{"compound": "Cl-terminated Ge(111) with one Cl per top-layer Ge atom", "system": "etch step (*Ge)GeCl3 + *Ge-Cl → *Ge-*Ge + GeCl4(g), where the two that stay were already bonded before the step (GeCl4 leaving, with a neighbour's Cl; once the site has reacted with 2 HCl), cell area 1.25 nm²", "method": "HSE06-D3(BJ)//r2SCAN+rVV10", "remark": "r2SCAN+rVV10 missed its lab check on barriers; includes the strain of a crowded layer; its electronic state is in doubt", "reaction barrier [eV]": 0.47, "overall energy barrier, desorption included (largest energy rise from any state to any later state) [eV]": 0.68}
{"compound": "iridium monosilicide (IrSi)", "space_group": "Pnma", "system": "(001)-oriented surface, MnP-type structure, axes b < a < c, 18.8 Å slab, with a stepped cut in a cell of 5.54 × 6.50 Å, for the Ir atom 0.98 Å below the outermost atom", "method": "r2SCAN", "remark": "r2SCAN probably overstates the clean faces' magnetism", "Bader effective charge Q [e]": -1.46, "closest Ir-Si contact [Å]": 2.354}